Computed values

SevenNet-l3i5 (machine-learned potential) predicts that the (010) surface of TiTaWMo [Cmm2] (6.8 Å film) has a surface energy of 2.1 J/m2.